Calculated properties

Within ωB97X-D3(BJ), the silyl-transfer reaction Al(CH3)3 + SiH2Cl2 → Al(SiHCl2)(CH3)2 + CH4 in the gas phase is found to have a Al-Si distance (new bond in the first product) of 2.44 Å, a Al-Si Mayer bond order (new bond in the first product) of 0.80, a Hirshfeld charge on the Al in the first product of 0.51 e, a H-C distance (new bond in the second product) of 1.10 Å and a H-C Mayer bond order (new bond in the second product) of 1.00.